At the HSE06, intrinsic part, bands filled at 300 K level, LaPtSb in P63/mmc shows a spin Hall conductivity in HSE06 of 33 ħ/e S/cm and a spin Hall conductivity in HSE06 with the spin along its own flow of 61 ħ/e S/cm.

According to PBEsol, Ho2MgTiO6 in P21/c has an electronic permittivity of 5.16, a lowest optical vibration at Γ of -89 cm⁻¹ and a highest vibration at Γ, with the longitudinal shift of 727 cm⁻¹.

At the r²SCAN level, HfOsP in P-62m shows a magnetic moment of 0.0 μB per atom.

According to HSE06, NaPaN2 in R-3m has a calculated least direct gap of 3.82 eV.

At the r²SCAN level, TiW in Fd-3m shows a density of 11.93 g/cm³, a cohesive energy of 6.34 eV/atom and a states at Fermi level of 1.382 per eV per atom.

According to derived from perturbation theory for the dielectric response (r2SCAN), Hf2Cl7 in C2 has a largest principal Born charge of Hf of 8.71 e and a largest principal refractive index of 2.38.

At the r2SCAN+rVV10 level, NaCrTe2 in P-3m1 shows a volume of 26 Å³ per atom.

According to DD-r2SCANH with spin-orbit coupling, LiAgAs2Te4 in C2/m has a calculated band gap of 0.7 eV.

At the r²SCAN level, Ba2FeIO6 in Fm-3m shows a formation energy of -1.8 eV per atom.

At the r2SCAN+D4 level, Hg3BrF5 in Cm shows a density of 8.52 g/cm³.

According to PBEsol, BaHgSbH in P3m1 has a mean linear thermal expansion at 300 K in the full quasi-harmonic approximation by PBEsol of 18.9 10⁻⁶/K and a share of the other modes' expansion at 300 K that stiffening modes cancel, by PBEsol of 0.0 %.

According to r2SCAN+rVV10, KSnBr3 in R3c has a formation energy of -1.3 eV per atom.

According to r²SCAN, SnNbO3 in R3m has a density of 6.31 g/cm³, an energy above competing phases of 278 meV/atom, a cohesive energy of 5.69 eV/atom and a states at Fermi level of 0.34 per eV per atom.

At the HSE06 level, HfS2 in R-3m shows a calculated least direct gap of 2.98 eV.

At the r²SCAN level, Mg2RhSb in F-43m shows a volume of 18 Å³ per atom.

At the r²SCAN level, LaMgSn2 in P4/mmm shows a volume of 27 Å³ per atom.

According to DD-RSH-CAM with spin-orbit coupling, Cd2SeBr2 in R-3m has a calculated band gap of 2.6 eV.

According to HSE06, LiLa2O2(PO4) in P2/c has a calculated least direct gap of 6.38 eV.

At the phonons alone in r2SCAN, at 300 K level, fluorite-type CuAl2 in Fm-3m shows a mean free path of electrons at 300 K in r2SCAN of 24.0 nm.

According to r2SCAN+rVV10, In13N3 in R3m (wavelength: 633, thickness: 10) has a least plasma energy over polarisations of 1.99 eV, a ratio of the second-greatest to the greatest of the three principal plasma energies of 1, a reflectance at 633 nm of 82 %, a plasmonic quality −ε1/ε2 at 633 nm of 1.52, a lightness L* of 92 and a redness a* of 0.00.

At the HSE06 level, YGaSb2O8 in P2/c shows a calculated band gap of 3.6 eV.

According to G0W0 with spin-orbit coupling, Bi3CdO5I in P21 has a calculated band gap of 3.0 eV.

At the r²SCAN level, C15 CaNi2 in Fd-3m (remark: the magnetic order is undecided) shows a largest atomic moment of 0.25 μB, a magnetisation of 0.10 T, a size of the spin polarisation at Fermi level of 16 % and a lead of parallel spins over the best other order of 3 meV per magnetic atom.

At the r2SCAN+rVV10 level, TlBiTi2O6 in P4/mmm (remark: without LO-TO splitting) shows a highest zone-center phonon of 996 cm⁻¹.